formula & case & functional & remark & result \\
\hline
amorphous HfO2 with 6.7 OH per nm² & reaction [C2H5O]* + HfCl4 → Cl* + [C2H5O]HfCl3 at a full inhibitor layer of ethanol (bound by EtOH + OH* → C2H5O* + H2O; 5.9 per nm²), 1.19 nm² cell & rev-vdW-DF2//r²SCAN+rVV10 & not checked against measurements; from a constrained structure, not a true saddle; one patch of a glass that a learned potential made; the top may be a constrained point on the way into the layer & transition-state energy (relative to the separated reactants) 0.16 eV \\
SiOₓ (amorphous, x = 1.5, cell formula Si$_{44}$O$_{66}$) & reaction Si-O + H2O → Si-OH + H-O of one molecule with one Si-O bond, attack on Si bonded to 3 O and 1 Si, at one 1.65 Å bond chosen for a low-energy TS, the leaving O linking 2 Si at 121° & rev-vdW-DF2 on r²SCAN+rVV10 geometries & barely checked against measurements; the glass is a bond-switching model; probably about 0.2 eV too low, to judge by coupled cluster on molecules; the highest of 2 saddles & transition-state energy (relative to the free gas and the empty glass) 0.62 eV; activation barrier (from the molecule's lowest state beside the bond) 1.04 eV \\
non-crystalline SiO$_2$ with 4.1 surface OH groups per square nanometer & reaction O-H* + Ru(EtCp)(NC4H4) → O-Ru(NC4H4)* + EtCpH (Ru(EtCp)(NC4H4) = (ethylcyclopentadienyl)(pyrrolyl)ruthenium), surface cell area 1.45 nm² & HSE06-D3(BJ)//r²SCAN+rVV10 & r2SCAN+rVV10 missed its lab check on barriers; a lower path may exist; one patch of a glass that a learned potential made; the reference surface relaxed to a lower form; the slab has a lower form & transition-state energy (relative to the separated reactants) 0.52 eV \\
amorphous Si$_3$N$_4$ with 4.3 NH$_2$ and 4.3 NH per 100 Å² of surface & reaction [C5H7O2]* + Ru(tmm)(CO)3 → [C5H7O2]Ru(tmm)(CO)2* + CO (Ru(tmm)(CO)3 = tricarbonyl(trimethylenemethane)ruthenium) at a full inhibitor layer of acetylacetone (enol) (bound by Hacac + NH2* → C5H7O2* + NH3; 3.4 per nm²), surface cell area 1.16 nm² & HSE06-D3(BJ)//r²SCAN+rVV10 & not checked against measurements; from a constrained structure, not a true saddle; its edge-sharing tetrahedra may be unusually reactive; one patch of a glass that a learned potential made; the slab has a lower form & transition-state energy (relative to the separated reactants) 1.48 eV; activation barrier (from the adsorbed state) 1.98 eV \\